Simulation summary

formula & symmetry & case & theory & remark & result \\
\hline
AuBaSbTe3 (010) surface & P21/m & film thickness 11.1 Å & r²SCAN & - & ionization energy 4.53 eV \\
VPd6Cu5 & C2/m & Ag substituting for Cu (site 3 of 3), 1 in 15 & PBEsol & - & density of states within about 0.4 eV of the Fermi level 0.642 states/eV per atom \\
AuLaS2 (10-10) surface & R-3m & film thickness 7.7 Å & N12-SX & - & ionization energy 4.45 eV \\
TlSe-type In0.5Ga0.5Se (100) surface & - & film thickness 12.2 Å & HISS & - & work function 5.46 eV \\
Mo4NiTa5 (110) surface & P4/mmm & film thickness 6.8 Å & HSE06 & - & density of states within about 0.2 eV of the Fermi level 0.688 states/eV per atom \\
Ca2Mg6Y & P6/mmm & - & optPBE-vdW & doubtful & density of states within about 0.2 eV of the Fermi level 0.861 states/eV per atom \\
F6GaNa3 & R-3 & neutral F_i defect, 30-atom supercell, elemental reference states & PBEsol & - & formation energy 0.78 eV \\
TiZrTaSe6 & - & Co substituting for Ti in a sheet, 1 in 4 & HSE06 & doubtful: it includes the strain energy of another functional's geometry & substitution energy 3.00 eV \\
BaBi2Zn2 & I4/mmm & neutral Ba_i defect, supercell of 25 atoms & AM05 & - & density of states within about 0.4 eV of the Fermi level 0.344 states/eV per atom \\
La2NaS2Se2Tl & P2/m & - & WC & - & elastic Debye temperature 223.6 K \\
HfPt2S6 & R-3 & - & HISS+SOC & - & calculated smallest direct gap 2.782 eV; hole mass (harmonic mean over directions) 0.914 m_e \\
MoV3W3 (010) surface & P-1 & film thickness 12.6 Å & HSE06 & - & calculated band gap 0.00 eV \\
Sc8AsP5S2 & Immm & - & PET-OMAD-S (machine-learned potential) & - & formation energy -1.70 eV/atom \\
CaPt3B & Pm & neutral B interstitial, 30-atom cell, from the pure elements & PBEsol & - & formation energy 0.59 eV \\
half-Heusler GaLiSi (110) surface & - & film thickness 4.1 Å & LDA & - & surface energy 0.96 J/m2 \\
GeScSe & P4/nmm & neutral Se_i defect, supercell of 24 atoms & MS-B86bl & - & density of states within about 0.4 eV of the Fermi level 0.210 states/eV per atom \\